Simulation summary

[r2SCAN] Tl3Ba2PaO6 [C2/m]: formation energy = -2.36 eV/atom